With ωB97M-V//ωB97X-D3(BJ), we obtain for dissociative electron capture by gaseous GaClBr₂ to give GaClBr + Br⁻ (remark: not checked against measurements) a thermodynamic threshold energy at 0 K of 0.20 eV.